| compound | space group | system | theory | result |
|---|---|---|---|---|
| CsLiTa2O6 | Fm-3m | - | GGA-PBEsol | a 8.044 Å; density 7.629 g/cm3; average nearest-neighbor distance ⟨d$_{NN}$⟩ 2.177 Å |
| InNaO | P4/mmm | +2.4% biaxial strain in the (001) plane | GGA-PBEsol | a 3.428 Å; unit-cell edge length c 4.411 Å; density 4.928 g/cm3; average nearest-neighbor distance ⟨d$_{NN}$⟩ 2.278 Å; shortest center-to-vertex distance in the O coordination polyhedron 2.206 Å; maximum first-shell O–neighbour separation r$_{max}$ 2.424 Å |
| Pt$_{2}$NiCuAl$_{5}$ | P3m1, #156 | - | GGA-PBEsol | a 4.043 Å; unit-cell edge length c 10.24 Å; density 7.413 g/cm3; average nearest-neighbor distance ⟨d$_{NN}$⟩ 2.459 Å; shortest center-to-vertex distance in the Ni coordination polyhedron 2.383 Å; maximum first-shell Ni–neighbour separation r$_{max}$ 2.943 Å |
| Ga4SbAs2P | P-42m | - | GGA-PBEsol | a 5.722 Å; unit-cell edge length c 5.714 Å; density 5.160 g/cm3; average nearest-neighbor distance ⟨d$_{NN}$⟩ 2.440 Å |